1. Ta2MoCo9 (space group R3m): PW91 mean density of states in a window of roughly ±0.4 eV centred on EF 0.954 states/eV per atom
2. TaWMoN3 (space group R3), +1.5% equibiaxial strain in (0001), other strain components zero: PBE mean density of states in a window of roughly ±0.2 eV centred on EF 0.526 states/eV per atom, ΔE vs. the undeformed cell 11.32 meV atom⁻¹, average in-plane stress (tensile positive) 11.04 GPa